Computed values

| Compound | Space group | Functional | Result |
|---|---|---|---|
| La3EuZr4O14 | R-3m, rhombohedral | HSE | calculated band gap 3.02 eV |
| RbPtP | P-6m2 | r²SCAN+rVV10 | states at the Fermi level per eV per atom of its element (Pt 5d) 0.72; states at the Fermi level per eV per atom of its element (P 3p) 1.25 |
| Cu2GaS3 | Imm2 | r²SCAN | width of hyperbolic range 0.01 eV; mean interband ε2 from 800 to 2500 nm 5.5 |
| KLiBi2F8 | P-1, triclinic | r²SCAN shifted to the HSE06 gap+SOC | refractive index at long wavelengths 1.67; electronic permittivity 2.79; refractive index at 589 nm 1.70; birefringence at long wavelengths 0.037; birefringence at 589 nm 0.041; Abbe number 35 |
| CaInGa | P-6m2, hexagonal | r²SCAN | resistivity times mean free path along worst axis 176 ×10⁻¹⁶ Ω m² |
| MgNbIrCu | F-43m, cubic | r²SCAN | formation energy -0.28 eV/atom |
| HfNb4Ir5 | P4/mmm | r²SCAN | resistivity times mean free path along worst axis 8.97 ×10⁻¹⁶ Ω m² |
| Ba2Ag2Zn15 | R-3m, rhombohedral | r²SCAN | unscreened plasma energy of free electrons 4.29 eV; least unscreened plasma energy over polarisations 3.82 eV; lowest plasmon 10.66 eV; plasmonic quality −ε1/ε2 at 633 nm 0.54; sunlight absorbed by an opaque piece 27 %; daylight through a 10 nm film 17 % |
| Sc3AgC | R-3c, rhombohedral | r²SCAN | site moments (Sc) 0.07 μB |
| Sc4NbCo5 | P4/mmm | r²SCAN | shear modulus 67.3 GPa; Young's modulus 169 GPa; Poisson ratio 0.25; density 6.11 g/cm³; hydrostatic bulk modulus 114 GPa; universal anisotropy index 0.01 |
| Sr3MgGeN4 | Pnna | r²SCAN | electrons per atom (filled shells, Ge 4s) 1.0; band centre from the valence band top (filled shells, Ge 4s) -9.59 eV; electrons per atom (filled shells, Ge 4p) 1.2; band centre from the valence band top (filled shells, Ge 4p) -3.20 eV; electrons per atom (filled shells, N 2p) 4.7; band centre from the valence band top (filled shells, N 2p) -1.54 eV |
| ZrCo2Ge2 | I4/mmm, tetragonal | r²SCAN | mean Bader charge (Zr) 1.66 e; mean Bader charge (Co) -0.29 e; mean Bader charge (Ge) -0.54 e |
| KPbBiSe3 | P2_1/m, monoclinic | r²SCAN+rVV10 | energy above hull 8 meV/atom; cohesive energy 3.28 eV/atom; density 6.43 g/cm³; formation energy with spin-orbit coupling -0.751 eV/atom |
| Pd5AgGa | P4/mmm, tetragonal | r²SCAN | interband ε2 (3 eV) 10; interband ε2 (5 eV) 5.1 |
| SrCu2Sn | R-3m, rhombohedral | r²SCAN | states at the Fermi level per eV per atom of its element (Sr 4d) 0.43; states at the Fermi level per eV per atom of its element (Cu 3d) 0.055; states at the Fermi level per eV per atom of its element (Sn 5s) 0.028; states at the Fermi level per eV per atom of its element (Sn 5p) 0.24 |
| V3Mn2Rh | P4/mmm, tetragonal | r²SCAN+SOC | magnetic anisotropy constant -0.49 MJ/m³; magnetic anisotropy energy -0.050 meV per magnetic atom; spin magnetisation 0.11 T |